Computed values

Cr3Pd2 in I4/mmm, (110) surface, 7.8 Å film by DFT (LDA) -> mean density of states in a window of roughly ±0.2 eV centred on EF 0.962 states/eV per atom
corundum-type vanadium sesquioxide(10-11) surface, 7.9-Å-thick slab by vdW-DF-cx (remark: doubtful) -> mean density of states in a window of roughly ±0.2 eV centred on EF 0.520 states/eV per atom, spin polarization near EF 51.27 %, largest atomic spin magnetic moment 1.836 μ_B
Fe4Pd4Ni5, (100) film, about 9 Å thick (on the ordered crystal's own axes), with Pt for the outermost Fe by DFT-HSE06 (remark: doubtful: the cells may be in different spin or electronic states, so their differences needn't come from the stated change) -> electron work function 4.8 eV
CrNb3(110) surface in Fm-3m, no. 225, 6.7-Å-thick slab by DFT-PBEsol -> γ_surf 2.5 J/m²
pyrope garnet Al2Mg3Si3O12, neutral O monovacancy (VO), 80-atom cell, chemical potentials of the pure elements by MACE-MPA-0 (machine-learned potential) -> ΔEf 6.1 eV
Zn3Cd3S4Se2 in P1, no. 1, neutral Cd monovacancy (VCd) (next to 2 S and 2 Se), 36-atom host supercell by DFT-r2SCAN -> average displacement of first-nearest-neighbor atoms away from the defect site -0.139 Å, maximum host-atom displacement Δr_max 0.191 Å
Pt3NbCa2Ge4 in C222, no. 21, Al-for-Ge substitution (AlGe) (site 3 of 3), 1 out of 12 by DFT-HSE06 -> mean density of states in a window of roughly ±0.4 eV centred on EF 0.364 states/eV per atom
Tl2CuAgCl6 in I4/mmm, no. 139, neutral Tl-on-Cl antisite (TlCl) (site 1 of 2), 30-atom host supercell by BLYP -> mean density of states in a window of roughly ±0.4 eV centred on EF 0.282 states/eV per atom
ScTiGe4 in Amm2 by DFT-PBEsol -> Debye temperature ΘD from the average sound velocity 441.7 K
Ga2MgGeN4 in Amm2, no. 38 by DFT-HSE06 -> computed band gap 1.7 eV
PtIn2 in Fm-3m, (311) surface, 5.8 Å film by r2SCAN+SOC -> electron work function 4.4 eV
CrW2TiN2 in P4mm, no. 99 by DFT-PBEsol -> elastic stiffness constant C33 567.4 GPa, elastic stiffness constant C44 148.8 GPa, Poisson's ratio from the Hill-averaged bulk and shear moduli 0.269, longitudinal acoustic velocity (polycrystalline average) 6.739 km/s, isotropic aggregate VS 3.791 km/s, Debye temperature ΘD from the average sound velocity 565.4 K
PdMnS2 in R-3m, no. 166 by MACE-MPA-0 (machine-learned potential) -> bulk modulus B 83 GPa
NiGe (nickel germanide) in P4/nmm, no. 129 by DFT-HSE06 -> mean density of states in a window of roughly ±0.4 eV centred on EF 0.242 states/eV per atom
Cu2Au3Ge(110) surface in P4/mmm, no. 123, 6.6-Å-thick slab by DFT-HSE06 -> computed band gap 0.0 eV
HfRu2Si2 in I4/mmm by r2SCAN+SOC -> computed band gap 0.0 eV